formula, symmetry, method, shear modulus [GPa], Young's modulus [GPa]
Li2Ni5MnO8, No. 71, r2SCAN+U, 95, 241